First-principles data

HSE06+BSE run on tin sesquioxide (#148) finished: median energy of optical transitions = 5.174 eV
r2SCAN+D3(BJ) run on HfS2Se2Ta (#12), nanosheet, 2 layers (remark: doubtful) finished: vacuum work function = 5.07 eV
HSE06 hybrid DFT run on ZrAu2Al2, (100) film, about 8 Å thick finished: vacuum work function = 4.51 eV
HISS run on CoIr2Pt (11-20) surface (#160), 8.1 Å film (remark: doubtful: it includes the strain energy of another functional's geometry) finished: E_surf = 2.70 J m⁻²
optB88-vdW run on AlGa2Ta (#139) (remark: doubtful: it includes the strain energy of another functional's geometry) finished: ΔH_f = -0.12 eV atom⁻¹
HSE06 hybrid DFT run on InSb2Se (P-1), (010) surface, 7.0 Å film finished: ionisation energy = 5.00 eV
DFT (PBEsol) run on B2Mn3 (#127) finished: DOS within ~0.4 eV of E_F = 0.889 states/eV per atom, spin polarization around the Fermi energy = 29.78 %, largest local spin magnetic moment μ_spin = 1.334 μB
r2SCAN meta-GGA run on Be2SSe4Zn3 (#44) finished: calculated electronic band gap = 2.87 eV
rVV10 run on 1T-TiS2 (P-3m1), Ge substituting for Ti, 1 in 9 finished: DOS within ~0.4 eV of E_F = 0.233 states/eV per atom
DFT (PBEsol) run on SrMnNiAs2 (I-4m2) finished: magnetization M = 0.58 μB/atom
PET-MAD-S 1.6 (machine-learned potential) run on PdPtSi2 (#11) finished: ΔH_f = -0.61 eV atom⁻¹
HISS run on CoNiCu3 (R3m) finished: calculated electronic band gap = 0.00 eV